Computed values

| formula | symmetry | case | functional | energy difference ΔE with respect to the unstrained lattice [meV per atom] | shear stress σ_s [GPa] |
|---|---|---|---|---|---|
| Mo | Im-3m | +4.5% shear strain between [110] and [001] | MEAM (force field) | 11.36 | 5.195 |